double perovskite La2NiPtO6 / r2SCAN / compression modulus 169 GPa